Calculated properties

substitutional Ta on the Al sublattice at the (211) twin boundary in θ-CuAl2, Al substitutional site, 1.5 Å off the boundary plane, 1 solute/0.74 nm²
functional: r2SCAN
remark: not checked against measurements
segregation energy from a substitutional site in bulk CuAl2 (negative if bound): -0.28 eV

Mn substituting for Cu at the coincidence interface of Al-terminated θ-CuAl2(001) with Ti(0001), area per solute 1.08 nm², surface cell ratio 3:15, relative rotation 15°, residual Ti strain 0.1% / -3.6%
functional: PBEsol
remark: not checked against measurements; an idealized interface, with no sites tried inside the Ti; the partner has distorted; the interface was relaxed in a higher electronic state
segregation energy from a substitutional site in bulk CuAl2 (negative if bound) (most stable site): 0.02 eV

Cu on an Al site at the Al-terminated θ-CuAl2(001)/Ta-terminated WC-type TaN(0001) coincidence interface, antisite substitution at the most open Al site, coverage one antisite per 1.08 nm², 3:15 surface-cell coincidence, twist 15°, TaN strained 0.1%/-3.7%
functional: r2SCAN
remark: not checked against measurements; an idealized interface, with no sites tried inside the TaN
segregation energy from a substitutional site in bulk CuAl2 (negative if bound): -0.12 eV

θ-CuAl2(001) (Al-terminated)/α-quartz SiO2(0001) (O-terminated) CSL interface with W in place of Al, substitutional at the Al site under greatest compression, 1.08 nm² per solute, 3:5 supercell matching, rotation 15°, in-plane strain in SiO2 of 3.5% and -0.4%
functional: r2SCAN
remark: not checked against measurements; an idealized interface, with no sites tried inside the SiO2; the partner has distorted
segregation energy from a substitutional site in bulk CuAl2 (negative if bound): 0.62 eV